Computed values

With HSE06 on r2SCAN geometries, we obtain for an O atom (bonded to 1 In, 1 Ga and 2 Zn; 2.34 Å from the defect) at interstitial H (charge -1; as H on metal; nearest metals Zn at 1.6 Å, Zn at 1.8 Å, Ga at 2.6 Å, Zn at 2.7 Å and In at 3.2 Å) in amorphous InGaZnO4 (remark: such values missed their lab check; a learned potential made the glass; usually not the lowest form at this charge) a ¹⁷O quadrupole coupling constant (C_Q) of -3.13 MHz.